Calculated properties

* hexagonal ytterbium diboride (YbB2) (P6/mmm): r²SCAN states at the Fermi level per eV per atom of its element (Yb 5d) 0.32, states at the Fermi level per eV per atom of its element (Yb 4f) 3.95, states at the Fermi level per eV per atom of its element (B 2p) 0.20
* CeFeRhSi2 (I-4m2): r²SCAN states at the Fermi level per eV per atom of its element (Ce 5d) 0.41, states at the Fermi level per eV per atom of its element (Ce 4f) 1.33, states at the Fermi level per eV per atom of its element (Fe 3d) 0.76, states at the Fermi level per eV per atom of its element (Rh 4d) 0.25, states at the Fermi level per eV per atom of its element (Si 3p) 0.16
* GeAs (R3m): r²SCAN+rVV10 states at the Fermi level per eV per atom of its element (Ge 4s) 0.009, states at the Fermi level per eV per atom of its element (Ge 4p) 0.008, states at the Fermi level per eV per atom of its element (As 4s) 0.003, states at the Fermi level per eV per atom of its element (As 4p) 0.024
* Zr4Ti2Zn3C3 (C2/c): r²SCAN states at the Fermi level per eV per atom of its element (Zr 4d) 0.64, states at the Fermi level per eV per atom of its element (Ti 3d) 1.04, states at the Fermi level per eV per atom of its element (Zn 3d) 0.014, states at the Fermi level per eV per atom of its element (C 2p) 0.11